DFT results

ligand-exchange reaction TiBr4 + Al(N(CH3)2)3 → Ti(N(CH3)2)Br3 + Al(N(CH3)2)2Br in the gas phase; PW6B95-D3(BJ)//ωB97X-D3(BJ) (remark: not checked against measurements); enthalpy change of the reaction at 298 K: -50.8 kJ mol⁻¹
insertion TaI5(g) + SiH2(g) → Ta(SiH2I)I4(g); PBE0-D3(BJ)//ωB97X-D3(BJ) (remark: the same calculation in ωB97M-V missed its lab check on transition metals' reaction enthalpies; the bond is only partly broken in the product); enthalpy change of the reaction at 298 K: -246.1 kJ mol⁻¹
gas-phase reaction C2H4 → CH2CH + H; ωB97M-V//PBE0-D3(BJ) in PySCF; reaction enthalpy ΔrH at T = 298 K: 462.2 kJ mol⁻¹
the gas-phase reaction Hf(CH3O)(MeCp)2(CH3) + cyclo[NHSiH2NHSiH2] → Hf(NHSiH2NHSiH2OCH3)(MeCp)2(CH3), second reactant: a molecular model of a silazane ring of two Si; surface modeled: silicon nitride; r2SCAN-D4//ωB97X-D3(BJ) (remark: not checked against measurements; a structure keeps a stray imaginary mode); enthalpy change of the reaction at 298 K: -96.8 kJ mol⁻¹